compound & system & theory & remark & bond length O-H [Å] & bond length O-C [Å] & hydrogen-bond length from H to its acceptor (donated to O) [Å] & height above the adsorbate-free surface's top heavy atom [Å] \\
\hline
a-SiO$_2$ (4.1 Si-CH$_3$/nm²) & O atom (in C11H20O2; bonded to H and C; donating an H bond to O) of reacted 2,2,6,6-tetramethyl-3,5-heptanedione (enol) (turned into C12H23O2 (with CH3 from the slab, on Si)), adsorbate coverage of 0.34 per nm² & r²SCAN+rVV10 & one small patch, and a learned potential made the glass; other products may be lower & 0.97 & 1.36 & 1.75 & -1.0 \\